Simulation summary

monoclinic Ag₂ZnIn₂Se₄S in Cm by DFT (r2SCAN) -> conduction-band effective mass 0.08 m_0
orthorhombic Hf₄N₄AtBr₃ in Fmm2 by rVV10 -> conduction-band effective mass 0.48 m_0
tetragonal KNaCs₂Se₂ in P4mm by DFT-PBEsol -> conduction-band effective mass 0.34 m_0
rhombohedral KMgZnBO₃Cl₂ in R3 by DFT-PBEsol -> conduction-band effective mass 0.51 m_0
cubic HfAuAl in F4̄3m by DFT (LDA) -> conduction-band effective mass 0.32 m_0
trigonal RbHgBiF₆ in P312 by DFT-PBEsol (remark: doubtful) -> conduction-band effective mass 6.31 m_0
trigonal Cs₂KYNb₂O₈ in P3m1 by mTASK -> conduction-band effective mass 1.17 m_0
monoclinic PoTeCl₂ in C2/m by DFT (LDA) (remark: doubtful: the gap is so narrow that the bands may be inverted) -> conduction-band effective mass 0.18 m_0
SrLu2S4 in Fd-3m by DFT-PBEsol -> conduction-band effective mass 0.48 m_0
KCuS in P63/mmc by DFT-PBEsol -> conduction-band effective mass 0.14 m_0
Ba4SeTe3 in Cmmm by DFT-PBEsol (remark: doubtful) -> conduction-band effective mass 0.36 m_0
triclinic Ca₂Ga₂Al₂Se₃S₅ in P1 by hybrid DFT (HSE06) (remark: doubtful) -> conduction-band effective mass 0.48 m_0
rhombohedral GaAl₃Sb₃As in R3m by vdW-DF3-opt1 (remark: doubtful: the gap is so narrow that the bands may be inverted) -> conduction-band effective mass 0.05 m_0
Cd6MgS7 in R3m by DFT (r2SCAN) -> conduction-band effective mass 0.18 m_0
tetragonal KLiMgSe₂ in I4̄m2 by DFT-PBEsol -> conduction-band effective mass 0.23 m_0
trigonal ZrHf₂SSe₅ in P3m1 by rVV10 -> conduction-band effective mass 0.60 m_0
rhombohedral MgAsSe₃ in R3̄ by r²SCAN+rVV10 -> conduction-band effective mass 0.57 m_0
tetragonal ScGaAl₂N₄ in P4mm by MS0 -> conduction-band effective mass 0.31 m_0
monoclinic Na₂LaBiTe₄ in P2/m by DFT (r2SCAN) -> conduction-band effective mass 0.26 m_0
rhombohedral InAlO₃ in R3m by WC -> conduction-band effective mass 0.26 m_0
CuHg2GaSe4 in I-42m by hybrid DFT (HSE06) -> conduction-band effective mass 0.05 m_0
Be2Si2P3As in C2 by DFT (r2SCAN) -> conduction-band effective mass 0.35 m_0
Ga4AlBN6 in R3 by DFT (r2SCAN) -> conduction-band effective mass 0.26 m_0
rhombohedral TlKF₂ in R3̄m by DFT (r2SCAN) -> conduction-band effective mass 0.63 m_0
cubic Rb₃OI in Pm3̄m by DFT (r2SCAN) -> conduction-band effective mass 0.33 m_0
Sn4S7Te in R3m by DFT-PBEsol (remark: doubtful: the gap is so narrow that the bands may be inverted) -> conduction-band effective mass 0.39 m_0
rhombohedral Al₇P₄Sb₃ in R3 by DFT (r2SCAN) -> conduction-band effective mass 0.32 m_0
Zn3Al2Se6 in R3 by DFT (r2SCAN) -> conduction-band effective mass 0.17 m_0
monoclinic Sc₂O₂IBr in C2/m by r²SCAN+D3(BJ) -> conduction-band effective mass 2.12 m_0
cubic Cs₂LiSb in F4̄3m by MVS (remark: doubtful) -> conduction-band effective mass 0.41 m_0
rhombohedral Ga₃Al₂P₃As₂ in R3m by DFT-PBEsol -> conduction-band effective mass 0.35 m_0
rhombohedral CaMg₂P₂O₈ in R3̄ by MGGAC -> conduction-band effective mass 0.44 m_0